We ran r²SCAN on Si: the Si(001) surface with 1 Al and 3 H added, structure 6728a0 and found that its relative energy (starting structure = 0) is -0.23 eV. When HfO2: monoclinic HfO2 with 1 Mg and 1 O added, in charge state +2, structure 8a713b is calculated with r²SCAN, the relative energy (starting structure = 0) is -0.42 eV.